Calculated properties

| Crystal | Space group | Case | Theory | Frequency of the lowest Γ-point optical mode (negative values denote imaginary frequencies) [cm-1] |
|---|---|---|---|---|
| Li2MgZnSb2 | P-4m2 | - | GGA-PBEsol | 62.27 |
| Nb3W | Pm-3n | [001]–[110] shear strain: +2.25% | PET-OMat-S (machine-learned potential) | 103.7 |